Hf<sub>2</sub>SnS<sub>3</sub>Se<sub>3</sub> (P3m1), under biaxial strain of +1.5% in the (0001) plane
functional: BEEF-vdW
strain energy per atom: 4.551 meV per atom
mean in-plane stress (negative in compression): 1.843 GPa

Pt2Au3 (R-3m), +2% biaxial strain in the (0001) plane
functional: MACE-MPA-0 (machine-learned potential)
strain energy per atom: 8.698 meV per atom
mean in-plane stress (negative in compression): 3.832 GPa

Ba<sub>4</sub>SrO<sub>5</sub> (I4/m), strained +1.12% in shear between [110] and [001]
functional: MACE-MPA-0 (machine-learned potential)
strain energy per atom: 0.288 meV per atom
shearing stress (τ): 0.392 GPa

D019 WCo<sub>3</sub> (P6<sub>3</sub>/mmc), uniaxial [0001] strain of -3%, laterally clamped
functional: HSE06
remark: doubtful
strain energy per atom: 17.23 meV per atom
stress along the uniaxial loading direction (positive for tension): -15.65 GPa

β-InSe, [11-20] axis strained uniaxially by -0.5%
functional: PET-OMAD-S+D3(BJ) (machine-learned potential)
strain energy per atom: 0.134 meV per atom
stress along the uniaxial loading direction (positive for tension): -0.293 GPa

BaGaAlSe4 (P4/nbm), -1.5% biaxial strain in the (001) plane
functional: rev-vdW-DF2
strain energy per atom: 2.511 meV per atom
mean in-plane stress (negative in compression): -0.931 GPa

AlB4N5 (I-4m2), +2% uniaxial strain along [110], other dimensions held
functional: r²SCAN
strain energy per atom: 4.894 meV per atom
stress along the uniaxial loading direction (positive for tension): 12.32 GPa

FrK<sub>2</sub>F<sub>3</sub> (P-3m1), [0001] axis strained uniaxially by +2.4%
functional: SG4
strain energy per atom: 0.997 meV per atom
stress along the uniaxial loading direction (positive for tension): 0.757 GPa

HgMoO4 (C2/c), -2.4% biaxial strain in the (100) plane
functional: r²SCAN
strain energy per atom: 4.673 meV per atom
mean in-plane stress (negative in compression): -2.373 GPa

AlGaSb2O8 (P2), +1% biaxial strain in the (001) plane, other dimensions held
functional: GGA-PBEsol
strain energy per atom: 2.922 meV per atom
mean in-plane stress (negative in compression): 4.407 GPa

rock salt ZnO (Fm-3m), [001] axis strained uniaxially by -0.5%
functional: PET-OMat-S (machine-learned potential)
strain energy per atom: 0.093 meV per atom
stress along the uniaxial loading direction (positive for tension): -0.540 GPa

skutterudite IrSb<sub>3</sub>, under biaxial strain of -2.4% in the (111) plane
functional: r²SCAN
strain energy per atom: 19.95 meV per atom
mean in-plane stress (negative in compression): -5.423 GPa

Zn<sub>5</sub>S<sub>3</sub>SeTe (R3m), under biaxial strain of +3% in the (10-10) plane
functional: LDA
strain energy per atom: 14.83 meV per atom
mean in-plane stress (negative in compression): 3.664 GPa

B2 NiAl (Pm-3m), strained +3% in shear between [110] and [001]
functional: CHGNet 0.3.0 (machine-learned potential)
strain energy per atom: 1.654 meV per atom
shearing stress (τ): 1.626 GPa

BiSbOS<sub>2</sub> (P4/nmm), under biaxial strain of -3% in the (001) plane
functional: LDA
strain energy per atom: 26.06 meV per atom
mean in-plane stress (negative in compression): -7.115 GPa

InAl<sub>3</sub>P<sub>2</sub>Sb<sub>2</sub> (Cm), strained +0.75% in shear between [010] and [001]
functional: r²SCAN
strain energy per atom: 0.160 meV per atom
shearing stress (τ): 0.264 GPa